According to r²SCAN, SrNi4As2 in R-3m has a surface energy of the lowest termination of the easiest face of 1.14 J/m² and a work function of the lowest termination of the easiest face of 2.60 eV. According to r²SCAN+rVV10, Sc5Sb3S in P63/mcm has a surface energy of the lowest termination of the easiest face of 1.05 J/m². According to r²SCAN, tetragonal U$_2$Pt$_2$Cd in P4/mbm, No. 127 has a surface energy of the lowest termination of the easiest face of 0.97 J/m². At the r²SCAN+rVV10 level, tetragonal U$_2$AlC$_2$ in I4/mmm, No. 139 shows a surface energy of the lowest termination of the easiest face of 1.51 J/m² and a work function of the lowest termination of the easiest face of 2.81 eV. At the r²SCAN level, orthorhombic Sc$_2$ZrN$_3$ in Immm, No. 71 shows a surface energy of the lowest termination of the easiest face of 1.47 J/m² and a work function of the lowest termination of the easiest face of 2.09 eV. At the r²SCAN level, orthorhombic Ba$_3$Pt$_4$Bi$_4$ in Immm, No. 71 shows a surface energy of the lowest termination of the easiest face of 0.35 J/m² and a work function of the lowest termination of the easiest face of 3.65 eV. According to r²SCAN, Sc8ZrN6 in R-3 has a surface energy of the lowest termination of the easiest face of 1.58 J/m² and a work function of the lowest termination of the easiest face of 4.52 eV. According to r²SCAN, orthorhombic VMn$_2$NiP$_2$ in Pmc2$_1$, No. 26 has a surface energy of the lowest termination of the easiest face of 1.37 J/m² and a work function of the lowest termination of the easiest face of 4.33 eV. At the r²SCAN+rVV10 level, orthorhombic ZrBi in Cmcm, No. 63 shows a surface energy of the lowest termination of the easiest face of 0.85 J/m² and a work function of the lowest termination of the easiest face of 4.43 eV. At the r²SCAN level, orthorhombic La$_3$Ni$_2$Ga$_3$ in Cmcm, No. 63 shows a surface energy of the lowest termination of the easiest face of 0.65 J/m² and a work function of the lowest termination of the easiest face of 2.34 eV. According to GGA-PBEsol, Zr2PbC in P63/mmc has a surface energy of the lowest termination of the easiest face of 1.05 J/m² and a work function of the lowest termination of the easiest face of 4.76 eV. According to GGA-PBEsol, orthorhombic Fe$_5$Pt$_3$ in Cmmm, No. 65 has a surface energy of the lowest termination of the easiest face of 2.03 J/m².